Calculated properties

r2SCAN meta-GGA run on cubic Y2O3 (Ia-3), vacancy of O next to a vacancy of Y, charge -3, on the Y site with 6 O at 2.28 Å (remark: the vacancy's electrons may be shared out unevenly) finished: avg. Bader charge (2 Y sites, 4.4 Å from defect center) = 2.19 e